formula & case & functional & remark & ⁶⁷Zn Fermi contact coupling constant [MHz] & ⁶⁷Zn HFC tensor principal value of least magnitude [MHz] & principal ⁶⁷Zn hyperfine coupling constant of intermediate magnitude [MHz] & ⁶⁷Zn hyperfine coupling A$_{zz}$ (largest-magnitude principal value) [MHz] \\
\hline
amorphous In-Ga-Zn-O (In:Ga:Zn = 1:1:2) & Zn atom (neighbours O at 1.87, 1.91 and 1.96 Å; nearest metal Ga at 3.02 Å; 2.51 Å from the defect) at an O vacancy with one H 2.2 Å away (charge 0; as H on metal; the missing O was bonded to 2 Ga and 1 Zn; the metals nearest to the vacant site are Ga at 1.9 Å, Zn at 2.5 Å, Ga at 2.7 Å, Zn at 3.1 Å and Zn at 3.2 Å) & HSE06 on r²SCAN geometries & not checked against measurements; a learned potential made the glass; the isotropic part lacks core polarization; this form is never the stable one in HSE06 & 22.1 & 18.9 & 20.3 & 27.1 \\